Computed values

Crystal, Space group, measured, Method, Result
trigonal Sn₂NbSe₄Te₂, "P3m1, No. 156", -, rev-vdW-DF2, theoretical density 6.368 g/cm^3; mean nearest-neighbour distance 2.815 Å; cell length a 3.819 Å; lattice parameter c 18.61 Å; mean Sn-site bond distance (CN = 6) 2.824 Å
rhombohedral ordered Mg₀.₂₅Cd₀.₂₅Hg₀.₅Se, "R3m, No. 160", -, PET-MAD-S 1.6+D3(BJ) (machine-learned potential), lowest zone-centre optic mode frequency (negative when imaginary) 18.74 cm^-1
monoclinic CaN₆, "P2₁/m, No. 11", "CaN6 (Fddd): formation enthalpy = 3.5 kcal/mol, or 0.0217 eV/atom (298 K)", vdW-DF3-opt2, formation enthalpy -0.26 eV atom⁻¹
trigonal In₃CuAg₄, "P3m1, No. 156", -, r2SCAN meta-GGA, formation enthalpy 0.06 eV atom⁻¹